DFT results

Formula, Symmetry, Functional, Theoretical density [g cm⁻³], ΔE vs. competing phases [meV/atom], Cohesive energy [eV/atom]
trigonal PbSb2O6, "P-31m, trigonal", GGA-PBE, 6.60, -112, 4.38